compound; space group; functional; ΘD (elastic) [K]
CuCoSnTe4; No. 74; DFT-PBEsol; 207.7